Simulation summary

At the DFT-HSE06 level, Ag(Ti) in tetragonal STO [I4/mcm] (total spin moment of 1 μB in the 0 charge state and 2 μB in the -1 charge state) (remark: one charge is never the lowest (negative U); the carrier changes its orbital on the way; depends on the cell's size; may include a distortion of the host itself; from an extrapolated curve; such barriers missed their lab check, and real ones can be far lower) shows a classical capture barrier from the configuration-coordinate curves (hole capture at charge -1) of 0.00 eV.